Calculated properties

DFT-PBEsol run on AgCrSe2 (space group R3m), (11-20) surface, 7.5 Å film (remark: doubtful: it includes the strain energy of another functional's geometry) finished: specific surface energy = 0.62 J/m2
DFT-PBE run on ZnSiBi₂ (space group #160), (112̄0) surface plane, 6.8 Å film finished: specific surface energy = 0.21 J/m2
PET-OMat-S (machine-learned potential) run on Fe₂Ni (space group #67), (110) surface plane, 4.6 Å film (remark: doubtful: the cells may differ in a second way, such as a distortion that only some of them made, so their differences needn't come from the stated change) finished: specific surface energy = 2.44 J/m2
DFT-PBEsol run on NbCoNiSi₂ (space group #119), (100) surface plane, 3.6 Å film finished: specific surface energy = 2.62 J/m2
MACE-MPA-0 (machine-learned potential) run on NbAs2 (space group C2/m), (100) surface, 16.2 Å film finished: specific surface energy = 1.41 J/m2
MACE-MPA-0+D3(BJ) (machine-learned potential) run on ilmenite-type LiNbO₃ (space group #148), (0001) surface plane, 14.2 Å film finished: specific surface energy = 0.69 J/m2
DFT-PBE run on HfZrO4 (space group P21/m), (010) surface, 5.4 Å film finished: specific surface energy = 1.59 J/m2
PET-OMat-S (machine-learned potential) run on CoPdSi₂ (space group #4), (001) surface plane, 13.8 Å film finished: specific surface energy = 1.07 J/m2
MACE-MPA-0 (machine-learned potential) run on MnCoS₂ (space group #166), (112̄0) surface plane, 5.3 Å film finished: specific surface energy = 0.53 J/m2
DFT-PBEsol run on CuInO₂ (space group #156), (112̄0) surface plane, 6.9 Å film finished: specific surface energy = 0.65 J/m2
DFT-PBEsol run on AlBNAs (space group #8), (010) surface plane, 3.9 Å film finished: specific surface energy = 1.65 J/m2
DFT-PBEsol run on B1 TiC, (001) surface plane, 10.7 Å film finished: specific surface energy = 1.88 J/m2 [measured: TiC (Fm-3m): mean surface energy 1.19 J/m² (polycrystal)]